Q: What does optB88-vdW//rev-vdW-DF2 give for the reaction RuH* + H* → Ru* + H2* on Ru/Si-terminated CsCl-type RuSi(110) (remark: this method puts whole depositions too far uphill)?
A: The ΔrE for separately adsorbed species is 0.36 eV.